* AgInS2 (space group Ama2): DFT (r2SCAN) energy per atom referenced to the Pmn21 atomic arrangement -28.36 meV per atom
* c-Zr₃N₄: DFT (LDA) ΔE_f -1.96 eV per atom
* CuAu-ordered InGaP₂, +2.4% (001) biaxial strain: CHGNet 0.3.0 (machine-learned potential) V/N 23.2 Å^3/atom
* rhombohedral Pb₄CdS₂Se₃ (space group No. 166), constrained to the Pb₄MgS₂Se₃ lattice: PET-OMat-S (machine-learned potential) bulk elastic modulus 56 GPa
* cubic TiTaFeRh (space group No. 216): DFT (r2SCAN) DOS near E_F (about ±0.2 eV) 0.776 states/eV per atom, average Fermi velocity 3.584 10⁵ m/s, electron spin polarization in an energy window around E_F 30.37 %, Hill shear modulus 65.26 GPa, Hill-averaged Young's modulus 176.7 GPa, second-order elastic constant C11 287.4 GPa
* monoclinic RuNi₂Cu₃ (space group No. 6): DFT (r2SCAN) V/N 11.5 Å^3/atom
* Co2FeAl (space group Fm-3m), +1.6% biaxial strain in the (110) plane: DFT-PBEsol net spin moment 1.24 μB/atom; vs expt.: unstrained Co2FeAl (Fm-3m): saturation moment per atom 1.32 μB (low temperature compared to Tc, SQUID magnetometry)
* orthorhombic Cd₃MgS₂Te₂ (space group No. 25), +1.6% (100) biaxial strain: hybrid DFT (HSE06) theoretical band gap E_g 1.62 eV